Calculated properties

Formula  Space group  Theory  Volume [Å³/atom]
NaAgCaSnS4  I-4  vdW-DF3-opt2  26.8